DFT results

We ran HSE06 hybrid DFT on the neutral Ag vacancy (next to 2 Ag, 4 Al and 6 Zn) in Al₂Zn₄Ag₃ (C2/m, monoclinic) (36-atom cell) and found that its density of states within about 0.4 eV of the Fermi level is 0.276 states/eV per atom. We ran optB88-vdW on the (11-20) surface of PbSnSe2 (R-3m) (4.3 Å film) and found that its electron affinity is 3.56 eV. When the (010) surface of Ta5Mo3 (C2/m) (4.8 Å film) is calculated with HISS, the work function is 3.62 eV. When Cd incorporated on the Zn sublattice in AlZn₂PtY₄ (R3̄m, rhombohedral) (1 in 8) is calculated with DFT (PBEsol), the density of states within about 0.4 eV of the Fermi level is 0.592 states/eV per atom. When BaHBr₂ (Pm, monoclinic) is calculated with r2SCAN meta-GGA, the computed band gap is 5.31 eV. We ran rVV10 on RhZr (Cmcm, orthorhombic) and found that its density of states within about 0.4 eV of the Fermi level is 0.606 states/eV per atom. We ran r2SCAN meta-GGA on the neutral Ge vacancy (site 2 of 5) in Si₈Ge₅Sn₃ (P1, triclinic) (32-atom cell, from the pure elements) and found that its defect formation energy is 2.87 eV. When the neutral Pt vacancy (13-fold site) in Pt₈CaSrB₂ (P3̄1m, trigonal) (36-atom cell, from the pure elements) is calculated with N12 (remark: doubtful: it includes the strain energy of another functional's geometry), the defect formation energy is 2.06 eV. We ran OFR2 on Er incorporated on the Cd sublattice in B1 cadmium monosulfide (1 in 16) (remark: doubtful) and found that its net spin moment of the cell is 2.279 μB and its largest spin moment on one atom is 2.477 μB. When SnCdPAs (P1, triclinic) is calculated with DFT-LDA, the computed gap between filled and empty levels is 0.094 eV. When the (001) surface of Mg5MnPt6 (Immm) (12.4 Å film) is calculated with PBEsol+DMFT, the largest lasting moment of a d shell in the paramagnet is 3.894 μB and the largest instantaneous moment of a d shell is 3.990 μB. We ran r2SCAN meta-GGA on S substituting for P in RhP3 (Im-3) (1 in 24) and found that its lattice constant a is 8.033 Å, its mean distance from the doped site to its 4 nearest neighbours is 2.367 Å and its change in volume per atom is 0.227 %.